{"compound": "TiZrS4", "space_group": "P-3m1", "system": "-2.25% biaxial strain in the (0001) plane", "method": "HSE06+D3(BJ)", "calculated Eg [eV]": 0.9}
{"compound": "SnKClI2", "space_group": "P2_1/m", "method": "r²SCAN+rVV10", "remark": "without LO-TO splitting", "highest optical phonon frequency at Γ [cm⁻¹]": 278}